{"compound": "CsCo2S2", "space_group": "I4/mmm", "method": "LDA", "net spin moment [Bohr magnetons per atom]": 0.30}